{"compound": "amorphous InGaZnO4 of low density (4.75 g/cm³)", "system": "O atom (bonded to 3 In and 1 Zn; 2.86 Å from the defect) at an O vacancy holding one H (charge -1; as H on metal; the missing O was bonded to 2 In and 1 Ga; nearest metals Ga at 1.7 Å, In at 2.6 Å, Ga at 3.2 Å, Zn at 3.3 Å and In at 3.5 Å)", "method": "LAK on r²SCAN geometries", "remark": "such values missed their lab check; a learned potential made the glass; it may ionize in a larger cell; metals trap two of the electrons, and in HSE06 such forms are almost never as stable as charge +1", "quadrupole coupling C_Q of ¹⁷O [MHz]": 2.19}
{"compound": "amorphous indium gallium zinc oxide with an atomic ratio of In:Ga:Zn = 4:2:3", "system": "O atom (bonded to 1 In, 1 Ga and 2 Zn; 3.09 Å from the defect) at interstitial H (charge -1; as a hydroxyl; nearest metals Ga at 2.3 Å, Zn at 2.5 Å, Zn at 2.5 Å, Zn at 2.5 Å and Ga at 2.6 Å)", "method": "LAK on r²SCAN geometries", "remark": "such values missed their lab check; a learned potential made the glass; it may ionize in a larger cell; metals trap two of the electrons, and in HSE06 such forms are almost never as stable as charge +1", "quadrupole coupling C_Q of ¹⁷O [MHz]": 1.90}
{"compound": "amorphous indium gallium zinc oxide with an atomic ratio of In:Ga:Zn = 5:1:3", "system": "O atom (bonded to 3 In; 3.67 Å from the defect) at an O vacancy holding one H (charge +1; as H on metal; the missing O was bonded to 3 In and 1 Zn; nearest metals In at 2.0 Å, In at 2.2 Å, Zn at 2.2 Å, In at 2.7 Å and In at 3.5 Å)", "method": "LAK on r²SCAN geometries", "remark": "such values missed their lab check; a learned potential made the glass", "quadrupole coupling C_Q of ¹⁷O [MHz]": 5.67}
{"compound": "amorphous indium gallium zinc oxide with an atomic ratio of In:Ga:Zn = 5:1:6", "system": "O atom (bonded to 1 In and 3 Zn at 2.02 to 2.16 Å), defect-free, melt-quenched sample 4", "method": "r²SCAN with semicore states", "remark": "such values missed their lab check; a learned potential made the glass", "quadrupole coupling C_Q of ¹⁷O [MHz]": 3.38}
{"compound": "amorphous In-Ga-O with In:Ga = 2:1", "system": "O atom (bonded to 3 In and 1 Ga; 2.89 Å from the defect) at interstitial H (charge -1; as H on metal; nearest metals In at 1.8 Å, In at 2.2 Å, In at 2.5 Å, In at 3.0 Å and In at 3.2 Å)", "method": "LAK on r²SCAN geometries", "remark": "such values missed their lab check; a learned potential made the glass; usually not the lowest form at this charge; includes a lasting rearrangement of the glass", "quadrupole coupling C_Q of ¹⁷O [MHz]": 4.21}
{"compound": "amorphous indium gallium zinc oxide with an atomic ratio of In:Ga:Zn = 3:1:1", "system": "O atom (bonded to 3 In and 1 Ga; 2.66 Å from the defect) at an O vacancy (charge 0; the missing O was bonded to 3 In; nearest metals In at 1.7 Å, In at 1.8 Å, In at 2.2 Å, In at 3.2 Å and Ga at 3.6 Å)", "method": "LAK on r²SCAN geometries", "remark": "such values missed their lab check; a learned potential made the glass", "quadrupole coupling C_Q of ¹⁷O [MHz]": 2.39}
{"compound": "amorphous indium gallium zinc oxide with an atomic ratio of In:Ga:Zn = 1:3:2", "system": "O atom (bonded to 1 In and 2 Ga; 3.98 Å from the defect) at an O vacancy holding one H (charge +1; as H on metal; the missing O was bonded to 1 Ga and 3 Zn; nearest metals Ga at 1.7 Å, Zn at 2.1 Å, Zn at 2.1 Å, Zn at 2.3 Å and Ga at 3.0 Å)", "method": "HSE06 on r²SCAN geometries", "remark": "such values missed their lab check; a learned potential made the glass", "quadrupole coupling C_Q of ¹⁷O [MHz]": 4.94}
{"compound": "amorphous In-Ga-O with In:Ga = 1:2", "system": "O atom (bonded to 3 Ga; 2.29 Å from the defect) at an O vacancy holding two H (charge +2; as one H on metal and a hydroxyl; the missing O was bonded to 4 Ga; nearest metals Ga at 1.8 Å, Ga at 2.0 Å, Ga at 2.2 Å, Ga at 2.2 Å and Ga at 3.3 Å)", "method": "r²SCAN", "remark": "such values missed their lab check; a learned potential made the glass", "quadrupole coupling C_Q of ¹⁷O [MHz]": 5.18, "field-gradient asymmetry η": 0.21}
{"compound": "amorphous In-Ga-Zn oxide (In:Ga:Zn = 2:1:1)", "system": "O atom (bonded to 1 In, 1 Ga and 1 Zn at 1.82 to 2.10 Å), defect-free, quenched sample 5", "method": "r²SCAN with semicore states", "remark": "such values missed their lab check; a learned potential made the glass", "quadrupole coupling C_Q of ¹⁷O [MHz]": 3.67}
{"compound": "amorphous In-Ga-O with In:Ga = 1:1", "system": "O atom (bonded to 1 In and 2 Ga; to 2 In and 1 Ga without the defect; 3.04 Å from the defect) at an O vacancy (charge +2; the missing O was bonded to 1 In and 2 Ga; nearest metals Ga at 1.9 Å, In at 2.5 Å, Ga at 2.7 Å, In at 3.4 Å and Ga at 3.5 Å)", "method": "r²SCAN", "remark": "such values missed their lab check; a learned potential made the glass; includes a lasting rearrangement of the glass; the sign means little, as η is near 1", "quadrupole coupling C_Q of ¹⁷O [MHz]": 3.53, "field-gradient asymmetry η": 0.93}
{"compound": "amorphous indium gallium zinc oxide with an atomic ratio of In:Ga:Zn = 1:2:1", "system": "O atom (bonded to 1 In and 2 Ga; 3.53 Å from the defect) at interstitial H (charge +1; as a hydroxyl; nearest metals Ga at 2.4 Å, Zn at 2.7 Å, In at 2.7 Å, Ga at 2.8 Å and In at 3.0 Å)", "method": "HSE06 on r²SCAN geometries", "remark": "such values missed their lab check; a learned potential made the glass", "quadrupole coupling C_Q of ¹⁷O [MHz]": 5.79}
{"compound": "amorphous indium gallium zinc oxide with an atomic ratio of In:Ga:Zn = 10:1:1", "system": "O atom (bonded to 4 In at 2.12 to 2.38 Å), defect-free, melt-quenched sample 1", "method": "HSE06 on r²SCAN geometries", "remark": "such values missed their lab check; a learned potential made the glass", "quadrupole coupling C_Q of ¹⁷O [MHz]": 3.78}
{"compound": "amorphous indium gallium zinc oxide with an atomic ratio of In:Ga:Zn = 1:1:4", "system": "O atom (bonded to 4 Zn; 3.43 Å from the defect) at an O vacancy holding one H (charge +1; as H on metal; the missing O was bonded to 1 Ga and 2 Zn; nearest metals Ga at 1.7 Å, Zn at 1.9 Å, Zn at 2.9 Å, Ga at 3.4 Å and Zn at 3.4 Å)", "method": "HSE06 on r²SCAN geometries", "remark": "such values missed their lab check; a learned potential made the glass", "quadrupole coupling C_Q of ¹⁷O [MHz]": -2.30}
{"compound": "amorphous indium gallium zinc oxide with an atomic ratio of In:Ga:Zn = 1:3:6", "system": "O atom (bonded to 2 Ga and 1 Zn; 3.03 Å from the defect) at interstitial H (charge -1; as H on metal; nearest metals Zn at 1.7 Å, In at 1.9 Å, Zn at 2.8 Å, Zn at 2.9 Å and Zn at 3.2 Å)", "method": "LAK on r²SCAN geometries", "remark": "such values missed their lab check; a learned potential made the glass; usually not the lowest form at this charge", "quadrupole coupling C_Q of ¹⁷O [MHz]": 3.63}
{"compound": "a-In2O3", "system": "O atom (bonded to 4 In; 3.93 Å from the defect) at interstitial H (charge -1; as H on metal; nearest metals In at 1.8 Å, In at 1.9 Å, In at 3.2 Å, In at 3.3 Å and In at 3.4 Å)", "method": "HSE06 on r²SCAN geometries", "remark": "such values missed their lab check; a learned potential made the glass; usually not the lowest form at this charge; includes a lasting rearrangement of the glass", "quadrupole coupling C_Q of ¹⁷O [MHz]": 2.89}
{"compound": "amorphous In-Zn-O with In:Zn = 1:3", "system": "O atom (bonded to 4 Zn at 1.92 to 2.04 Å), defect-free, melt-quenched sample 1", "method": "r²SCAN", "remark": "such values missed their lab check; a learned potential made the glass", "quadrupole coupling C_Q of ¹⁷O [MHz]": -1.46, "field-gradient asymmetry η": 0.67}